First-principles data

## Sn5Pb3Si2 (space group Imm2), -4.5% biaxial strain in the (010) plane
SCAN results
electronic density of states near the Fermi level (within about 0.2 eV): 0.170 states/eV per atom
avg. in-plane stress (+ = tension): -3.390 GPa